First-principles data

| formula | case | theory | remark | result |
|---|---|---|---|---|
| β-In0.25Al0.75GaO3/β-Ga1.75Al0.25O3 heterostructure grown on β-Al0.25In0.25Ga1.5O3(−201) | - | a dielectric-dependent hybrid + SOC | this method failed a lab check: barrier for holes | hole barrier from the first layer into the second 0.069 eV |
| monolayer HfS2 contacted by Ni(111) | - | r²SCAN+rVV10 with HSE06 band edges | this method failed a lab check: a barrier's change between two contacts, against spectra | electron barrier 0.335 eV; hole barrier 1.718 eV |
| LaSc0.75Al0.25O3/NaTaO3 heterostructure grown on LaSc0.75Al0.25O3(001) | - | a dielectric-dependent hybrid + SOC | this method failed a lab check: barrier for electrons | electron barrier from the first layer into the second -2.254 eV |
| 1L-HfSeS/1L-PdS2 | - | r²SCAN+rVV10 | - | binding energy 14.42 meV/Å²; spacing 3.201 Å; interface dipole 0.058 eV |
| CsCl-type YbIn(110)/cubic InSb(110) interface | - | r²SCAN+rVV10 | this method failed a lab check: work of separation | work of separation 1.31 J/m² |
| InSb/In0.8125Ga0.1875Sb on InSb(001) | - | HSE06 + SOC | a layer has next to no gap | electron barrier from the first layer into the second -0.058 eV; hole barrier from the first layer into the second -0.053 eV; theoretical first layer's gap 0.077 eV; theoretical second layer's gap -0.034 eV |
| monoclinic AlGa3N4(010) [wurtzite (11-20)]/tetragonal TlSe(110) heterojunction | - | r²SCAN+rVV10 with HSE06 band edges | - | valence offset (film less substrate) -1.69 eV; conduction offset (film less substrate) 1.52 eV |
| rhombohedral HgIn(01-12)/stannite Cu2CdSnTe4(103) interface | - | r²SCAN+rVV10 | this method failed a lab check: work of separation | work of separation 0.73 J/m² |
| Fm-3m YSb(100) on P63/mmc BaAgP(10-10) | - | r²SCAN+rVV10 | this method failed a lab check: work of separation | work of separation 1.10 J/m² |
| P-3m1 CaCd2P2(0001) on Cmc21 Ag5SbS4(110) | - | r²SCAN+rVV10 with HSE06 band edges | - | valence offset (film less substrate) 1.29 eV; conduction offset (film less substrate) 1.43 eV |
| GaN(000-1) with a PdTe2 overlayer | - | r2SCAN | - | interface energy 1.27 J/m² |
| bcc Li(100)/cubic Na2Se(111) interface | - | r²SCAN+rVV10 | - | shortest distance across 2.52 Å; interface dipole 1.42 eV |
| tetragonal Mn3Ga(001)/rhombohedral MnTiO3(01-12) interface | - | r²SCAN+rVV10 | - | shortest distance across 1.99 Å; interface dipole 0.60 eV |
| Y dopant on the interfacial Ni site of the NiSi(001)/Si(001) contact | incorporated dose: 1.12x10^14 at/cm2 | HSE06 | another sort of site lies lower; an idealized interface; the same calculation in r2SCAN failed its lab check | shift of the electron barrier (doped less clean) -0.28 eV |
| monoclinic Ta2O5(100)/fcc Pt(111) interface | - | r²SCAN+rVV10 | this method missed its lab check | static permittivity of the film's bulk crystal along the normal 28.0; electronic permittivity of the film's bulk crystal along the normal 5.12 |
| Pm-3m HfRu(110) on I41/amd Mo2N(101) | - | r²SCAN+rVV10 | - | shortest distance across 2.32 Å; contact potential 0.91 eV |